First-principles data

- the reaction cyclo[CH2CH2CH2CH2CH2]* → cyclo[CH2CH2CH2CH2CH]* + H* on Si-terminated TaSi2(10-12): r²SCAN+rVV10//rev-vdW-DF2 (remark: not checked against measurements) reaction energy (each species adsorbed separately) -0.40 eV
- hydrogenated amorphous silicon carbon nitride (SiCN:H) with 39 at.% H (model composition Si₃₆N₂₂C₂₈H₅₄), reaction Si-H + H2O → Si-OH + H2 of one molecule with one Si-H bond, attack at Si with 1 H, 1 N and 2 C nearest neighbors, breaking a typical 1.5 Å bond to H, itself attached to 1 Si: PBE0-D3(BJ) on r²SCAN+rVV10 geometries (remark: the same calculation in r2SCAN+rVV10 missed its lab check on reaction energies; the glass is a bond-switching model) reaction energy (from the free gas and the empty glass, with the by-product removed to the gas, negative if favourable) -0.95 eV
- otherwise bare Si₀.₇₅Ge₀.₂₅(001)-2×1 surface, biaxially strained by −1.0% to match the in-plane lattice of Si, reaction Cl* + H* → HCl(g) (recombinative desorption) at the two atoms of one dimer (Si-Cl and Si-H), 2.36 nm² simulation cell: rev-vdW-DF2//r²SCAN+rVV10 (remark: not checked against measurements; one random arrangement of the alloy) reaction energy (to the separated products) 2.58 eV
- dissociation of adsorbed cyclo[C(CH₂CH₃)(O)CHCHCHCH] into adsorbed EtCp and adsorbed O on the Mo(110) surface: optB88-vdW//rev-vdW-DF2 (remark: not checked against measurements) reaction energy (each species adsorbed separately) -1.56 eV
- a-TiO₂ with an OH site density of 4.1 sites/nm², reaction [C5H6N]* + Ru(tmm)(CO)3 → [C5H6N]Ru(tmm)(CO)2* + CO (Ru(tmm)(CO)3 = tricarbonyl(trimethylenemethane)ruthenium) at a full inhibitor layer of pyridine (bound by pyridine + H* → C5H6N*; 1.4 per nm²), less one molecule per cell,, 1.46 nm² periodic slab model: optB88-vdW//r²SCAN+rVV10 (remark: not checked against measurements; a product has no bond to the surface, and might desorb; one patch of a glass that a learned potential made) reaction energy (from the separated reactants to the adsorbed products) 0.96 eV, reaction energy (from the separated reactants to the separated products) 1.27 eV
- *CH₃CH(CH₃)NCCH₂ → *CH₃C(CH₃)NCCH₂ + *H on NiSi₂(111) (Si-terminated): rev-vdW-DF2 (remark: not checked against measurements) reaction energy (each species adsorbed separately) 0.50 eV
- OH-terminated α-cristobalite SiO₂(101) with 4.9 OH nm⁻² as single silanols, reaction O-AlMe(OiPr)* + NH2 → O-Al(OiPr)(CH2)* + NH3 (hydrogen abstraction by a radical; following O-H* + AlMe2(OiPr) → O-AlMe(OiPr)* + CH4; the grafted Al is bonded to one O and one OH of the surface), computational cell spanning 1.63 nm^2: rev-vdW-DF2//r²SCAN+rVV10 (remark: not checked against measurements) reaction energy (from the separated reactants to the separated products) -0.37 eV, reaction energy (from the separated reactants to the adsorbed products, before desorption) -1.06 eV, desorption energy of the gaseous product 0.68 eV
- reaction Ni(CH3N(CH3)CH2C(CH3)O)(dmap)* → Ni(dmap)* + CH3N(CH3)CH2C(CH3)O* on Al/Ni-terminated NiAl(110), dmap: 1-dimethylamino-2-propoxide: optB88-vdW//rev-vdW-DF2 (remark: this method puts whole depositions too far uphill) reaction energy (each species adsorbed separately) -0.23 eV
- formation of NH₂* and NH* from NH₂NH* on the Mo/N-terminated (001) facet of β-phase Mo₂N: rev-vdW-DF2 (remark: not checked against measurements) reaction energy (each species adsorbed separately) -1.83 eV
- amorphous Si₂N₂O (1.7 NH₂/nm², 3.4 OH/nm², 3.4 NH/nm²), reaction O-H* + Si3H8 → O-SiH2(SiH3)* + SiH4, 1.18 nm² periodic slab model: ωB97M-V//r²SCAN+rVV10 (remark: not checked against measurements; its edge-sharing tetrahedra may be unusually reactive; one patch of a glass that a learned potential made; the slab has a lower form) reaction energy (from the separated reactants to the adsorbed products) -1.37 eV, reaction energy (from the separated reactants to the separated products) -1.30 eV, desorption energy of the gaseous product 0.07 eV
- Cu₂O(100) with 5.6×10¹⁴ cm⁻² bridging OH (copper native oxide model), reaction Ru(chd)(CO)3 → C9H7O3Ru* + H* (by C-H scission; Ru(chd)(CO)3 = tricarbonyl(1,3-cyclohexadiene)ruthenium), 1.43 nm² periodic slab model: rev-vdW-DF2//r²SCAN+rVV10 (remark: not checked against measurements) reaction energy (from the separated reactants to the adsorbed products, with the surface annealed) -0.13 eV
- elementary step MoO(OH)Cl₂* + * → MoO₂Cl₂* + H* on tetragonal MoSi₂(112) with Si termination: RPBE//rev-vdW-DF2 (remark: this method puts whole depositions too far uphill) reaction energy (each species adsorbed separately) -0.31 eV
- elementary step Al(CH₃)* → Al* + CH₃* on the (211) surface of rhodium: r²SCAN+rVV10//rev-vdW-DF2 (remark: this method puts whole depositions too far uphill; the slab's lower magnetic state isn't used) reaction energy (each species adsorbed separately) -0.13 eV
- AlN(101̄0), outermost Al atoms each bonded to one NH₂, outermost N atoms each bonded to one H, reaction N-AlMe(OiPr)* + H → N-AlMe(OCMe2)* + H2 (hydrogen abstraction by a radical; following N-H* + AlMe2(OiPr) → N-AlMe(OiPr)* + CH4; the grafted Al is bonded to one N and one NH2 of the surface), 0.93 nm² simulation cell: r²SCAN+rVV10 (remark: not checked against measurements) reaction energy (from the separated reactants to the separated products) -0.65 eV, reaction energy (from the separated reactants to the adsorbed products, before desorption) -0.72 eV, desorption energy of the gaseous product 0.07 eV
- reaction Ru(CH2CHCH2)2(cod)* + O* → Ru(CH2CHCH2)2* + cyclo[CH(O)CH2CH2CHCHCH2CH2CH]* on Ru(0001), cod: 1,5-cyclooctadiene: RPBE//rev-vdW-DF2 (remark: this method puts whole depositions too far uphill) reaction energy (each species adsorbed separately) -0.18 eV
- reaction Sc(MeCp)* + H* → Sc* + MeCpH* on Al/Sc-terminated Al3Sc(111), MeCpH: 1-methylcyclopentadiene: RPBE//rev-vdW-DF2 (remark: this method puts whole depositions too far uphill) reaction energy (each species adsorbed separately) 2.47 eV
- *CH₃C(C)CH₂ → *CH₃C(C)CH + *H on RuAl(100) (Al-terminated): rev-vdW-DF2 (remark: not checked against measurements) reaction energy (each species adsorbed separately) 0.40 eV
- H-terminated Si(001)-(2×1) except at the reaction site, reaction SiH2CH3* + H* → SiH2* + CH4(g) (elimination from an adsorbed fragment; the group's CH3 leaves with the other site's H) at the two atoms of one dimer (Ge-SiH2CH3 and Ge-H), 2.36 nm² simulation cell: RPBE//r²SCAN+rVV10 (remark: not checked against measurements; the path's product lies well above the lowest) reaction energy (to the separated products) 1.46 eV, reaction energy (to the adsorbed products, before desorption) 1.54 eV, desorption energy of the gaseous product -0.08 eV
- BPSG dielectric containing three boron and two phosphorus atoms per 14 silicon atoms (represented by Si₂₈B₆P₄O₇₅), reaction P-O + HF → P-F + H-O of one molecule with one P-O bond, lowest value found among bonds of this type: PBE0-D3(BJ) on r²SCAN+rVV10 geometries (remark: the same calculation in r2SCAN+rVV10 missed its lab check on reaction energies; the glass is a bond-switching model) reaction energy (from the free gas and the empty glass, negative if favourable) -0.59 eV
- surface reaction AlH(CH₃)₂Br* + TiBr₃* → Ti(CH₃)Br₃* + AlH(CH₃)Br* on the Al-terminated γ-TiAl(110) surface: optB88-vdW//rev-vdW-DF2 (remark: this method puts whole depositions too far uphill; a bond is so stretched that an adsorbate may be little more than its pieces) reaction energy (each species adsorbed separately) -0.38 eV
- a-Al₂O₃ with an OH site density of 7.2 sites/nm², reaction [C4H12NSi]* + Mo(CO)6 → [C4H12NSi]Mo(CO)5* + CO at a full inhibitor layer of bis(dimethylamino)dimethylsilane (bound by SiMe2(NMe2)2 + H* → SiC4H12N* + C2H7N; 1.8 per nm²), 1.11 nm² periodic slab model: r²SCAN+rVV10 (remark: not checked against measurements; one patch of a glass that a learned potential made; the slab has a lower form) reaction energy (from the separated reactants to the adsorbed products) 0.42 eV, reaction energy (from the separated reactants to the separated products) 0.60 eV
- dissociation step *CH₃N(C)CH → *CH₃NC + *CH on the (110) facet of W: rev-vdW-DF2 (remark: not checked against measurements) reaction energy (each species adsorbed separately) -1.41 eV
- CH₄* dissociation to CH₃* + H* at the (111) surface of platinum: RPBE//rev-vdW-DF2 (remark: not checked against measurements) reaction energy (each species adsorbed separately) 0.21 eV
- cyclo[CCCH₂CH₂CH(O)CHCH₂CH₂]* → cyclo[CCCH₂CH₂CCH(O)CH₂CH₂]* + H* on Ir(211): r²SCAN+rVV10//rev-vdW-DF2 (remark: not checked against measurements) reaction energy (each species adsorbed separately) -0.16 eV